DFT results

Q: What does HSE06@PBE give for Ga$_2$InN$_3$ [No. 156] (+4.5% shear strain between [11-20] and [0001])?
A: The calculated smallest direct gap is 1.335 eV.